Calculated properties

Formula; System; Method; Remark; Result
gas-phase dissociative electron attachment e⁻ + SiCl3(NEtMe) → SiCl2(NEtMe)⁻ + Cl; -; PBE0-D3(BJ)//ωB97X-D3(BJ); not checked against measurements; thermochemical onset at 0 K 2.46 eV
the reaction Al(CH3)3Cl* → Al(CH3)2Cl* + CH3* on Mo(111); -; RPBE//rev-vdW-DF2; this method puts whole depositions too far uphill; ΔEr (each adsorbed species calculated separately) -1.37 eV
the reactant complex of the gas-phase protolysis Si(CH3)3(N(CH3)2) + HCOOH → Si(CH3)2(N(CH3)2)(OCHO) + CH4; singlet; PW6B95-D3(BJ)//ωB97X-D3(BJ); not checked against measurements; ΔH_298 with respect to the isolated reactants -44.3 kJ/mol
dissociative (e,2e) reaction of gas-phase TaCl₄(O₂CH) leading to neutral TaCl₄ and structurally rearranged O₂CH⁺; -; PBE0-D3(BJ)//ωB97X-D3(BJ); not checked against measurements; thermochemical onset at 0 K 11.71 eV
bare Ir(111); etch step CF4(g) → CF3 (on 1 Ir) + F (on 1 Ir) (CF4 breaking its C-F bond), 1.02 nm² cell; transition-state theory on RPBE//r2SCAN+rVV10; not checked against measurements; "lg(r/s⁻¹) per free surface site at 25 °C, starting from the gas at a pressure of 1 Torr -36.1; lg(r/s⁻¹) per free surface site at 250 °C, starting from the gas at a pressure of 1 Torr -18.7; lg(r/s⁻¹) per free surface site at 600 °C, starting from the gas at a pressure of 1 Torr -9.1"
coherently strained Os film on a MoS₂ monolayer; 2 ML coverage; r2SCAN+rVV10; -; "work function 4.96 eV; closest film–substrate contact to S, first film layer 2.31 Å; Bader charge q per atom, first atomic layer 0.20 e; unsigned Hirshfeld spin moment per atom in the outermost layer 0.00 μB; top-layer d-band center, εd − EF -1.58 eV"
CH₂C(C)C(C)CHCHC adsorbed on the Ru(0001) surface; -; rev-vdW-DF2; this method missed its lab check; ΔEf [CH₄(g)/H₂(g) reference] 7.47 eV
amorphous 2:1:1 indium-gallium-zinc oxide; "Ga atom (neighbours O at 1.91, 1.95, 1.98 and 2.02 Å; H at 1.67 Å; nearest metal Ga at 2.89 Å; 1.67 Å from the defect) at an O vacancy holding one H (charge +1; as H on metal; the missing O was bonded to 2 Ga and 1 Zn; nearest metals Ga at 1.9 Å, Zn at 1.9 Å, Ga at 2.4 Å, Ga at 2.4 Å and Ga at 3.4 Å)"; r2SCAN ΔSCF; "not checked against measurements; a learned potential made the glass; without the cell's charged background, about 0.2 eV higher per unit of positive charge"; Ga 2p XPS binding energy shift vs. the mean over Ga atoms in the defect-free film 0.47 eV